Computed values

Task: estimate the r2SCAN+U result for PbAc2MnO6 (Fm-3m).
Answer: volume per atom 14.5 Å3/atom

Q: What does optB86b-vdW give for vacancy-ordered double perovskite Cs₂PdBr₆?
A: The volume per atom is 32.8 Å3/atom.